{"formula": "EuTaO4", "sg": "P2/c", "xc": "DFT (r2SCAN)", "electrons per atom (filled shells, Eu 5d)": 1.1, "band centre from the valence band top (filled shells, Eu 5d) [eV]": -3.01, "electrons per atom (filled shells, Eu 4f)": 6.2, "band centre from the valence band top (filled shells, Eu 4f) [eV]": -0.75, "electrons per atom (filled shells, Ta 5d)": 2.3, "band centre from the valence band top (filled shells, Ta 5d) [eV]": -3.62}
{"formula": "CsRaPSe4", "sg": "P2_1/m", "xc": "r²SCAN+rVV10", "electrons per atom (filled shells, Cs 5p)": 6.0, "band centre from the valence band top (filled shells, Cs 5p) [eV]": -7.86, "electrons per atom (filled shells, P 3p)": 3.0, "electrons per atom (filled shells, Se 4p)": 4.8, "band centre from the valence band top (filled shells, Se 4p) [eV]": -1.75}
{"formula": "strontium zirconium iridium oxide (Sr2ZrIrO6)", "sg": "P2_1/c", "xc": "DFT (r2SCAN)", "electrons per atom (filled shells, Zr 4d)": 1.9, "band centre from the Fermi level (filled shells, Zr 4d) [eV]": -4.82, "electrons per atom (filled shells, Ir 5d)": 6.7, "band centre from the Fermi level (filled shells, Ir 5d) [eV]": -3.68, "electrons per atom (filled shells, O 2p)": 5.1, "band centre from the Fermi level (filled shells, O 2p) [eV]": -4.08}
{"formula": "La3MgIn2 intermetallic", "sg": "P4/mmm", "xc": "DFT (r2SCAN)", "electrons per atom (filled shells, La 5d)": 2.3, "band centre from the Fermi level (filled shells, La 5d) [eV]": -1.39, "electrons per atom (filled shells, La 4f)": 0.1, "band centre from the Fermi level (filled shells, La 4f) [eV]": -0.77, "electrons per atom (filled shells, In 5s)": 1.2, "band centre from the Fermi level (filled shells, In 5s) [eV]": -5.29}
{"formula": "La3Pt2Al4 intermetallic", "sg": "C2/m", "xc": "DFT (r2SCAN)", "electrons per atom (filled shells, La 5d)": 2.1, "band centre from the Fermi level (filled shells, La 5d) [eV]": -1.94, "electrons per atom (filled shells, La 4f)": 0.1, "band centre from the Fermi level (filled shells, La 4f) [eV]": -1.55, "electrons per atom (filled shells, Pt 5d)": 9.0, "band centre from the Fermi level (filled shells, Pt 5d) [eV]": -3.71}
{"formula": "LuPtSi", "sg": "Pnma", "xc": "DFT (r2SCAN)", "electrons per atom (filled shells, Si 3p)": 3.0, "band centre from the Fermi level (filled shells, Si 3p) [eV]": -3.67}
{"formula": "TbMg intermetallic", "sg": "Pm-3m", "xc": "DFT (r2SCAN)", "electrons per atom (filled shells, Tb 5d)": 2.6, "band centre from the Fermi level (filled shells, Tb 5d) [eV]": -1.11}
{"formula": "radium silver fluoride (RaAg6F12)", "sg": "R-3m", "xc": "DFT (r2SCAN)", "electrons per atom (filled shells, Ag 4d)": 9.5, "band centre from the valence band top (filled shells, Ag 4d) [eV]": -2.46, "electrons per atom (filled shells, F 2p)": 5.7, "band centre from the valence band top (filled shells, F 2p) [eV]": -3.76}